Computed values

formula & symmetry & functional & remark & energy of mixing from Sc2S3 and Sc2Se3 in the Fddd structure [meV/atom] \\
\hline
Sc$_{4}$Se$_{5}$S & Fdd2 & hybrid DFT (HSE06) & doubtful: it includes the strain energy of another functional's geometry & 3.038 \\